Computed values

formula & case & method & remark & result \\
\hline
adsorbed Al atom on Al-precovered Rh(211), precoverage 5.6 × 10¹⁴ cm⁻² & cell cross-section 1.78 nm^2 & RPBE//rev-vdW-DF2 & the same calculation in rev-vdW-DF2 missed its lab check on clean surfaces & formation energy (against Al(s)) -1.17 eV \\
atomic Si adsorbed on Co/Si-terminated CoSi2(110) & - & RPBE//rev-vdW-DF2 & the same calculation in rev-vdW-DF2 missed its lab check & formation energy (against SiH4(g) and H2(g)) -0.07 eV \\
CF₂C(O)CC(CF₃)O adsorbed on Al/Cu-terminated θ-CuAl₂(101) & - & rev-vdW-DF2 & this method missed its lab check & formation energy (against H2O(g), CH4(g), HF(g) and H2(g)) 8.36 eV \\
substitutional tin (Sn_In) near the interface in an amorphous HfO₂-on-In₃GaZn₂O₈ stack, both layers amorphous & 0.9 Å into the amorphous In3GaZn2O8 from interface 2, at a site bonded to 6 O, Fermi level at the VBM of amorphous In3GaZn2O8, against grey Sn and tetragonal In & hybrid DFT (HSE06) & one site in one model; a hybrid's energy for a metal is a doubtful reference; not checked against measurements & formation energy (charge +1) -2.10 eV \\
CH₂CH₂I on Ir(111) + 2.5 Me-amd/nm² precoverage & 1.61 nm² cell, Me-amd: N,N'-dimethylacetamidinate & r2SCAN+rVV10//rev-vdW-DF2 & the same calculation in rev-vdW-DF2 missed its lab check on clean surfaces & formation energy (against CH4(g), HI(g) and H2(g)) 0.89 eV \\
Mo(PF3)5 adsorbed on Mo(110) precovered with 6.8 O per nm² & 1.75 nm² cell & rev-vdW-DF2 & this method missed its lab check on clean surfaces; a bond is so stretched that an adsorbate may be little more than its pieces & formation energy (against Mo(s), HF(g), PH3(g) and H2(g)) -10.04 eV \\
Ga-site vacancy close to the Al₂SiO₅/GaN(0001) interface & 1.5 Å into the GaN from interface 2, the N face, (000-1), of GaN against Al2SiO5, at a site bonded to 4 N, Fermi level at the VBM of GaN, against α-Ga & DFT (r2SCAN) & one site in one model; the defect moves or rebonds away from this site; not checked against measurements & formation energy (charge +2) 4.25 eV; formation energy (charge +1) 5.45 eV \\
interstitial hydrogen near the interface between Si₃N₄ and Si(111) & 4.1 Å into the Si from interface 2, bonded to 2 Si at charge +1 and to 1 Si at charge -1, EF at the Si VBM, vs. H₂ molecules & HISS & one site in one model; its depth differs with its charge; not checked against measurements & formation energy (charge -1) 2.83 eV \\
an O vacancy near the interface of SiO2 on relaxed Si0.25Ge0.75(001) & 4.4 Å into the amorphous SiO2 from interface 2, at a site bonded to 2 Si, Fermi level at the VBM of Si0.25Ge0.75, against O2 molecules & HISS & one site in one model; not checked against measurements & formation energy (charge 0) 5.63 eV \\
SiHCl₂ adsorbate on Si-terminated Mo₃Si(110) bearing 14.8 F atoms nm⁻² & cell cross-section 1.35 nm^2 & optB88-vdW//rev-vdW-DF2 & the same calculation in rev-vdW-DF2 missed its lab check on clean surfaces; the surface itself rearranges; the layer rearranges into a higher form than its reference, and a lower one may exist; the layer has a lower arrangement that the search missed; may include a further rebuilding of the surface & formation energy (against HCl(g), SiH4(g) and H2(g)) -1.97 eV; change in adsorption energy from the clean surface (positive if weaker) 0.87 eV \\
interstitial H near the interface of Si2N2O on Si(001) & 8.4 Å into the Si from interface 1, bonded to 2 Si at charge +1, bonded to 1 Si at charge -1, Fermi level at the VBM of Si, against H2 molecules & hybrid DFT (HSE06) & one site in one model; not checked against measurements & formation energy (charge +1) 0.81 eV; formation energy (charge 0) 1.79 eV; formation energy (charge -1) 2.48 eV \\
SiH₃_ad on the Si termination of tetragonal MoSi₂(112) already bearing F adatoms at an areal density of 9.7 nm⁻² & cell cross-section 1.24 nm^2 & RPBE//rev-vdW-DF2 & the same calculation in rev-vdW-DF2 missed its lab check on clean surfaces; the surface itself rearranges; may include a further rebuilding of the surface & formation energy (against SiH4(g) and H2(g)) 0.43 eV; change in adsorption energy from the clean surface (positive if weaker) 0.94 eV \\
CHOH adsorbed on the Ru(0001) surface precovered with 11.8 × 10^14 F atoms/cm² & cell cross-section 1.02 nm^2 & rev-vdW-DF2 & this method missed its lab check on clean surfaces & formation energy (against CH4(g), H2O(g) and H2(g)) 1.34 eV \\
Cu(P(CH3)3)Cp adsorbed on Al/Cu-terminated η2-CuAl(001) (axes b < c < a) & - & RPBE//rev-vdW-DF2 & the same calculation in rev-vdW-DF2 missed its lab check & formation energy (against Cu(P(CH3)3)Cp(g)) -0.37 eV; formation energy (against Cu(s), CH4(g), PH3(g) and H2(g)) 8.22 eV \\
near-interfacial H_i defect in an a-Y₂O₃/a-SiO₂ stack & within amorphous Y₂O₃, 3.8 Å off interface 1, attached to 1 O in charge state q = +2, to 3 Y in charge state q = -1, electron chemical potential at the VBM of a-Y₂O₃, H₂ molecules as reference & hybrid DFT (HSE06) & one site in one model; not checked against measurements & formation energy (charge +1) -3.38 eV \\
interstitial H near the interface of SiO2 on 4H-SiC(11-20) & 1.8 Å into the amorphous SiO2 from interface 1, bonded to 1 O at charge +1, bonded to 1 O at charge -1, Fermi level at the VBM of 4H-SiC, against H2 molecules & hybrid DFT (HSE06) & one site in one model; its rebonding leaves an atom further out short of a bond; the defect moves or rebonds away from this site; its depth differs with its charge; not checked against measurements & formation energy (charge +1) -2.73 eV \\